Simulation summary

Calculations on trigonal GaSiO3 (P-31m, trigonal) (temperature: 300, grain: 20) with Boltzmann equation in PET-MAD, on a structure that the potential relaxed and DFT didn't yield a wave-like tunneling fraction of κL at 300 K from the Boltzmann transport equation with a machine learning potential of 1.52 %, a relative contribution of four-phonon processes to the scattering of heat-carrying modes at 300 K, from the Boltzmann transport equation with a machine-learned potential of 3.3 %, a MFP below which phonons contribute 50% of κ_lat at 300 K (ML potential, BTE) of 207.2 nm, an a-axis lattice thermal conductivity at 300 K (BTE, machine-learned potential) of 41.14 W m⁻¹ K⁻¹, a lattice contribution to the thermal conductivity along b at 300 K (Boltzmann transport, ML interatomic potential) of 41.14 W m⁻¹ K⁻¹ and a κph ∥ c (300 K, BTE, ML potential) of 23.58 W m⁻¹ K⁻¹.
With Boltzmann equation in PET-MAD, on a structure that the potential relaxed and DFT didn't, we obtain for antiperovskite Sr3GeO (Pnma, orthorhombic) (temperature: 300) a wave-like tunneling fraction of κL at 300 K from the Boltzmann transport equation with a machine learning potential of 13.69 %, a relative contribution of four-phonon processes to the scattering of heat-carrying modes at 300 K, from the Boltzmann transport equation with a machine-learned potential of 10.0 %, a MFP below which phonons contribute 50% of κ_lat at 300 K (ML potential, BTE) of 10.3 nm, an a-axis lattice thermal conductivity at 300 K (BTE, machine-learned potential) of 2.20 W m⁻¹ K⁻¹, a lattice contribution to the thermal conductivity along b at 300 K (Boltzmann transport, ML interatomic potential) of 2.49 W m⁻¹ K⁻¹ and a κph ∥ c (300 K, BTE, ML potential) of 2.33 W m⁻¹ K⁻¹.
Calculations on cubic magnesia (MgO) (Fm-3m, cubic) (temperature: 300) with Boltzmann equation in PET-OMat, on a structure that the potential relaxed and DFT didn't yield a wave-like tunneling fraction of κL at 300 K from the Boltzmann transport equation with a machine learning potential of 0.60 %, a relative contribution of four-phonon processes to the scattering of heat-carrying modes at 300 K, from the Boltzmann transport equation with a machine-learned potential of 12.3 %, a MFP below which phonons contribute 50% of κ_lat at 300 K (ML potential, BTE) of 33.2 nm, an a-axis lattice thermal conductivity at 300 K (BTE, machine-learned potential) of 44.60 W m⁻¹ K⁻¹, a lattice contribution to the thermal conductivity along b at 300 K (Boltzmann transport, ML interatomic potential) of 44.60 W m⁻¹ K⁻¹ and a κph ∥ c (300 K, BTE, ML potential) of 44.60 W m⁻¹ K⁻¹. In the lab, it shows a thermal conductivity of 37 W/(m K) (magnesia, 298 K) and a thermal conductivity of 36 W/(m K) (filler material).
With Boltzmann equation in PET-MAD, on a structure that the potential relaxed and DFT didn't, we obtain for cubic Rh2MgO4 (Fd-3m, cubic) (temperature: 300) a wave-like tunneling fraction of κL at 300 K from the Boltzmann transport equation with a machine learning potential of 1.02 %, a relative contribution of four-phonon processes to the scattering of heat-carrying modes at 300 K, from the Boltzmann transport equation with a machine-learned potential of 2.7 %, a MFP below which phonons contribute 50% of κ_lat at 300 K (ML potential, BTE) of 178.6 nm, an a-axis lattice thermal conductivity at 300 K (BTE, machine-learned potential) of 52.58 W m⁻¹ K⁻¹, a lattice contribution to the thermal conductivity along b at 300 K (Boltzmann transport, ML interatomic potential) of 52.58 W m⁻¹ K⁻¹ and a κph ∥ c (300 K, BTE, ML potential) of 52.58 W m⁻¹ K⁻¹.
Calculations on monoclinic W2SnO8 (P2/c, monoclinic) (temperature: 300) with Boltzmann equation in PET-MAD, on a structure that the potential relaxed and DFT didn't yield a wave-like tunneling fraction of κL at 300 K from the Boltzmann transport equation with a machine learning potential of 3.32 %, a relative contribution of four-phonon processes to the scattering of heat-carrying modes at 300 K, from the Boltzmann transport equation with a machine-learned potential of 3.8 %, a MFP below which phonons contribute 50% of κ_lat at 300 K (ML potential, BTE) of 68.5 nm, an a-axis lattice thermal conductivity at 300 K (BTE, machine-learned potential) of 8.98 W m⁻¹ K⁻¹, a lattice contribution to the thermal conductivity along b at 300 K (Boltzmann transport, ML interatomic potential) of 7.75 W m⁻¹ K⁻¹ and a κph ∥ c (300 K, BTE, ML potential) of 8.07 W m⁻¹ K⁻¹.
Calculations on monoclinic Y4Al2O9 (P2_1/c, monoclinic) (temperature: 300) with Boltzmann equation in PET-MAD, on a structure that the potential relaxed and DFT didn't yield a wave-like tunneling fraction of κL at 300 K from the Boltzmann transport equation with a machine learning potential of 20.08 %, a relative contribution of four-phonon processes to the scattering of heat-carrying modes at 300 K, from the Boltzmann transport equation with a machine-learned potential of 4.5 %, a MFP below which phonons contribute 50% of κ_lat at 300 K (ML potential, BTE) of 48.8 nm, an a-axis lattice thermal conductivity at 300 K (BTE, machine-learned potential) of 4.08 W m⁻¹ K⁻¹, a lattice contribution to the thermal conductivity along b at 300 K (Boltzmann transport, ML interatomic potential) of 2.78 W m⁻¹ K⁻¹ and a κph ∥ c (300 K, BTE, ML potential) of 3.29 W m⁻¹ K⁻¹.
Calculations on orthorhombic zinc germanium nitride (Pna2_1, orthorhombic) (temperature: 300, grain: 20) with Boltzmann equation in PET-MAD, on a structure that the potential relaxed and DFT didn't yield a wave-like tunneling fraction of κL at 300 K from the Boltzmann transport equation with a machine learning potential of 0.34 %, a relative contribution of four-phonon processes to the scattering of heat-carrying modes at 300 K, from the Boltzmann transport equation with a machine-learned potential of 3.4 %, a MFP below which phonons contribute 50% of κ_lat at 300 K (ML potential, BTE) of 464.5 nm, an a-axis lattice thermal conductivity at 300 K (BTE, machine-learned potential) of 68.28 W m⁻¹ K⁻¹, a lattice contribution to the thermal conductivity along b at 300 K (Boltzmann transport, ML interatomic potential) of 64.12 W m⁻¹ K⁻¹ and a κph ∥ c (300 K, BTE, ML potential) of 73.65 W m⁻¹ K⁻¹.
With Boltzmann equation in PET-MAD, on a structure that the potential relaxed and DFT didn't, we obtain for cubic ordered Cd0.25Zn0.75S (P-43m, cubic) (temperature: 300) a wave-like tunneling fraction of κL at 300 K from the Boltzmann transport equation with a machine learning potential of 1.53 %, a relative contribution of four-phonon processes to the scattering of heat-carrying modes at 300 K, from the Boltzmann transport equation with a machine-learned potential of 19.0 %, a MFP below which phonons contribute 50% of κ_lat at 300 K (ML potential, BTE) of 207.5 nm, an a-axis lattice thermal conductivity at 300 K (BTE, machine-learned potential) of 13.83 W m⁻¹ K⁻¹, a lattice contribution to the thermal conductivity along b at 300 K (Boltzmann transport, ML interatomic potential) of 13.83 W m⁻¹ K⁻¹ and a κph ∥ c (300 K, BTE, ML potential) of 13.83 W m⁻¹ K⁻¹.
Calculations on monoclinic ZnTeO4 (P2/c, monoclinic) (temperature: 300) with Boltzmann equation in PET-OMat, on a structure that the potential relaxed and DFT didn't yield a wave-like tunneling fraction of κL at 300 K from the Boltzmann transport equation with a machine learning potential of 7.15 %, a relative contribution of four-phonon processes to the scattering of heat-carrying modes at 300 K, from the Boltzmann transport equation with a machine-learned potential of 11.6 %, a MFP below which phonons contribute 50% of κ_lat at 300 K (ML potential, BTE) of 15.4 nm, an a-axis lattice thermal conductivity at 300 K (BTE, machine-learned potential) of 3.97 W m⁻¹ K⁻¹, a lattice contribution to the thermal conductivity along b at 300 K (Boltzmann transport, ML interatomic potential) of 3.04 W m⁻¹ K⁻¹ and a κph ∥ c (300 K, BTE, ML potential) of 4.26 W m⁻¹ K⁻¹.
With Boltzmann equation in PET-MAD, on a structure that the potential relaxed and DFT didn't, we obtain for monoclinic Sc2CaTe4 (C2/m, monoclinic) (temperature: 300) a wave-like tunneling fraction of κL at 300 K from the Boltzmann transport equation with a machine learning potential of 3.76 %, a relative contribution of four-phonon processes to the scattering of heat-carrying modes at 300 K, from the Boltzmann transport equation with a machine-learned potential of 7.5 %, a MFP below which phonons contribute 50% of κ_lat at 300 K (ML potential, BTE) of 32.0 nm, an a-axis lattice thermal conductivity at 300 K (BTE, machine-learned potential) of 1.79 W m⁻¹ K⁻¹, a lattice contribution to the thermal conductivity along b at 300 K (Boltzmann transport, ML interatomic potential) of 4.21 W m⁻¹ K⁻¹ and a κph ∥ c (300 K, BTE, ML potential) of 3.01 W m⁻¹ K⁻¹.
With Boltzmann equation in PET-MAD, on a structure that the potential relaxed and DFT didn't, we obtain for hexagonal SrAlBO3F2 (P-62c, hexagonal) (temperature: 300) a wave-like tunneling fraction of κL at 300 K from the Boltzmann transport equation with a machine learning potential of 14.47 %, a relative contribution of four-phonon processes to the scattering of heat-carrying modes at 300 K, from the Boltzmann transport equation with a machine-learned potential of 18.7 %, a MFP below which phonons contribute 50% of κ_lat at 300 K (ML potential, BTE) of 3.5 nm, an a-axis lattice thermal conductivity at 300 K (BTE, machine-learned potential) of 2.38 W m⁻¹ K⁻¹, a lattice contribution to the thermal conductivity along b at 300 K (Boltzmann transport, ML interatomic potential) of 2.38 W m⁻¹ K⁻¹ and a κph ∥ c (300 K, BTE, ML potential) of 2.20 W m⁻¹ K⁻¹.
With Boltzmann equation in PET-MAD, on a structure that the potential relaxed and DFT didn't, we obtain for chalcopyrite silver aluminium telluride (temperature: 300) a wave-like tunneling fraction of κL at 300 K from the Boltzmann transport equation with a machine learning potential of 3.26 %, a relative contribution of four-phonon processes to the scattering of heat-carrying modes at 300 K, from the Boltzmann transport equation with a machine-learned potential of 21.3 %, a MFP below which phonons contribute 50% of κ_lat at 300 K (ML potential, BTE) of 89.5 nm, an a-axis lattice thermal conductivity at 300 K (BTE, machine-learned potential) of 2.47 W m⁻¹ K⁻¹, a lattice contribution to the thermal conductivity along b at 300 K (Boltzmann transport, ML interatomic potential) of 2.47 W m⁻¹ K⁻¹ and a κph ∥ c (300 K, BTE, ML potential) of 2.26 W m⁻¹ K⁻¹.
Calculations on wurtzite MgSe (P63mc) (temperature: 300) with Boltzmann equation in PET-MAD, on a structure that the potential relaxed and DFT didn't yield a wave-like tunneling fraction of κL at 300 K from the Boltzmann transport equation with a machine learning potential of 0.19 %, a relative contribution of four-phonon processes to the scattering of heat-carrying modes at 300 K, from the Boltzmann transport equation with a machine-learned potential of 19.4 %, a MFP below which phonons contribute 50% of κ_lat at 300 K (ML potential, BTE) of 76.3 nm, an a-axis lattice thermal conductivity at 300 K (BTE, machine-learned potential) of 21.68 W m⁻¹ K⁻¹, a lattice contribution to the thermal conductivity along b at 300 K (Boltzmann transport, ML interatomic potential) of 21.68 W m⁻¹ K⁻¹ and a κph ∥ c (300 K, BTE, ML potential) of 25.51 W m⁻¹ K⁻¹.
Calculations on tetragonal SnFeAg2Te4 (I-42m, tetragonal) (temperature: 300) with Boltzmann equation in PET-OMat, on a structure that the potential relaxed and DFT didn't yield a wave-like tunneling fraction of κL at 300 K from the Boltzmann transport equation with a machine learning potential of 3.61 %, a relative contribution of four-phonon processes to the scattering of heat-carrying modes at 300 K, from the Boltzmann transport equation with a machine-learned potential of 27.1 %, a MFP below which phonons contribute 50% of κ_lat at 300 K (ML potential, BTE) of 71.0 nm, an a-axis lattice thermal conductivity at 300 K (BTE, machine-learned potential) of 2.04 W m⁻¹ K⁻¹, a lattice contribution to the thermal conductivity along b at 300 K (Boltzmann transport, ML interatomic potential) of 2.04 W m⁻¹ K⁻¹ and a κph ∥ c (300 K, BTE, ML potential) of 1.87 W m⁻¹ K⁻¹.
Calculations on orthorhombic ZrBaTe3 (Pnma, orthorhombic) (temperature: 300, grain: 20) with Boltzmann equation in PET-MAD, on a structure that the potential relaxed and DFT didn't yield a wave-like tunneling fraction of κL at 300 K from the Boltzmann transport equation with a machine learning potential of 11.82 %, a relative contribution of four-phonon processes to the scattering of heat-carrying modes at 300 K, from the Boltzmann transport equation with a machine-learned potential of 6.9 %, a MFP below which phonons contribute 50% of κ_lat at 300 K (ML potential, BTE) of 13.4 nm, an a-axis lattice thermal conductivity at 300 K (BTE, machine-learned potential) of 0.90 W m⁻¹ K⁻¹, a lattice contribution to the thermal conductivity along b at 300 K (Boltzmann transport, ML interatomic potential) of 1.83 W m⁻¹ K⁻¹ and a κph ∥ c (300 K, BTE, ML potential) of 0.74 W m⁻¹ K⁻¹.
With Boltzmann equation in PET-MAD, on a structure that the potential relaxed and DFT didn't, we obtain for trigonal ordered Cd0.25Zn0.75O (P3m1, trigonal) (temperature: 300) a wave-like tunneling fraction of κL at 300 K from the Boltzmann transport equation with a machine learning potential of 0.83 %, a relative contribution of four-phonon processes to the scattering of heat-carrying modes at 300 K, from the Boltzmann transport equation with a machine-learned potential of 10.5 %, a MFP below which phonons contribute 50% of κ_lat at 300 K (ML potential, BTE) of 40.9 nm, an a-axis lattice thermal conductivity at 300 K (BTE, machine-learned potential) of 18.16 W m⁻¹ K⁻¹, a lattice contribution to the thermal conductivity along b at 300 K (Boltzmann transport, ML interatomic potential) of 18.16 W m⁻¹ K⁻¹ and a κph ∥ c (300 K, BTE, ML potential) of 9.34 W m⁻¹ K⁻¹.